Calculated properties

## L12 Pt₃Ti, -1.2% biaxial strain in the (001) plane
MS2 results
density of states within about 0.2 eV of the Fermi level: 0.327 states/eV per atom
mean Fermi velocity: 3.059 10⁵ m/s

## NiMoP₂ (space group P-3m1, trigonal)
r²SCAN results
density of states within about 0.2 eV of the Fermi level: 0.247 states/eV per atom

## Pt₃Ru₅ (space group P-6m2, hexagonal), +2.4% biaxial strain in the (0001) plane, other dimensions held
SCAN results
density of states within about 0.2 eV of the Fermi level: 1.133 states/eV per atom

## Co₃Ru₃WTa (space group P4mm, tetragonal)
GGA-PBEsol results
density of states within about 0.2 eV of the Fermi level: 0.885 states/eV per atom

## V2SSe2 (space group P-3m1)
LDA (VWN) results
density of states within about 0.2 eV of the Fermi level: 0.857 states/eV per atom
spin polarisation near the Fermi level: 53.64 %
largest spin moment on one atom: 1.563 μB

## WNbCa₂O₆ (space group P4/m, tetragonal), at 8 GPa
r²SCAN results
density of states within about 0.2 eV of the Fermi level: 0.282 states/eV per atom

## PbSiGe2 (space group P3m1), -1% biaxial strain in the (11-20) plane
GGA-PBEsol results
density of states within about 0.2 eV of the Fermi level: 0.196 states/eV per atom
energy relative to the unstrained cell: 1.655 meV/atom
mean in-plane stress, positive in tension: -0.921 GPa

## Mo₃W₅ (space group R32, rhombohedral)
GGA-PBEsol results
remark: doubtful
density of states within about 0.2 eV of the Fermi level: 0.469 states/eV per atom

## AlMo₃ (space group Fm-3m, cubic)
AM05 results
density of states within about 0.2 eV of the Fermi level: 0.815 states/eV per atom
mean Fermi velocity: 4.552 10⁵ m/s

## BiCoS3 (space group P4mm), +1% uniaxial strain along [001]
GGA-PBEsol results
density of states within about 0.2 eV of the Fermi level: 0.775 states/eV per atom
energy relative to the unstrained cell: 0.138 meV/atom
uniaxial stress, positive in tension: 0.324 GPa

## ZnNa₂Ge (space group Cmcm, orthorhombic)
GGA-PBE results
remark: doubtful
density of states within about 0.2 eV of the Fermi level: 0.082 states/eV per atom

## Al₂CoMo (space group P4/mmm, tetragonal)
LDA results
density of states within about 0.2 eV of the Fermi level: 0.599 states/eV per atom
mean Fermi velocity: 3.990 10⁵ m/s

## PtNbSSe₃ (space group P3m1, trigonal)
GGA-PBE results
density of states within about 0.2 eV of the Fermi level: 0.479 states/eV per atom

## body-centered cubic Ag
LDA (VWN) results
remark: doubtful
density of states within about 0.2 eV of the Fermi level: 0.279 states/eV per atom

## Mn₂SeTe (space group R3m, rhombohedral)
GGA-PBE results
remark: not the ground state; doubtful
density of states within about 0.2 eV of the Fermi level: 0.354 states/eV per atom
spin polarisation near the Fermi level: -38.61 %

## Nb2MoSi6 (space group C222), -2.25% biaxial strain in the (001) plane
GGA-PBEsol results
density of states within about 0.2 eV of the Fermi level: 0.383 states/eV per atom
energy relative to the unstrained cell: 19.95 meV/atom
mean in-plane stress, positive in tension: -10.26 GPa

## SnPb₃ (space group R3m, rhombohedral)
GGA-PBE results
density of states within about 0.2 eV of the Fermi level: 0.248 states/eV per atom
mean Fermi velocity: 7.297 10⁵ m/s
shear modulus (Hill average): 11.33 GPa
Young's modulus (Hill average): 29.90 GPa
elastic constant C11: 44.76 GPa
elastic constant C12: 20.58 GPa

## LiY2Si2 (space group P4/mbm)
r²SCAN results
density of states within about 0.2 eV of the Fermi level: 0.572 states/eV per atom

## Ti₂Pb₂P₃Cl₃ (space group P-6m2, hexagonal), at 0.5 GPa
GGA-PBE results
density of states within about 0.2 eV of the Fermi level: 0.385 states/eV per atom

## Sn₂TaSrSi₂ (space group Amm2, orthorhombic)
GGA-PBE results
density of states within about 0.2 eV of the Fermi level: 0.542 states/eV per atom

## Nb₃ZrSi₄ (space group Pmm2, orthorhombic)
r²SCAN results
density of states within about 0.2 eV of the Fermi level: 0.449 states/eV per atom

## CsCl-type InRh (space group Pm-3m), on the lattice of ZrRh
vdW-DF-C09 results
density of states within about 0.2 eV of the Fermi level: 0.613 states/eV per atom
mean Fermi velocity: 3.872 10⁵ m/s

## RbLiCuBr4 (space group I-4m2)
LDA results
density of states within about 0.2 eV of the Fermi level: 0.412 states/eV per atom

## PdNi₅Ge₂Si (space group Amm2, orthorhombic), at 3 GPa
TPSS results
density of states within about 0.2 eV of the Fermi level: 0.272 states/eV per atom